{"compound": "Nb6CP2", "space_group": "C2/m", "method": "SevenNet-l3i5 (machine-learned potential)", "formation energy per atom [eV/atom]": -0.7}
{"compound": "Pt4S3Se5", "space_group": "Pm", "system": "2D sheet, 1 ML", "method": "r²SCAN-L", "remark": "doubtful: it includes the strain energy of another functional's geometry", "formation energy per atom [eV/atom]": -0.4}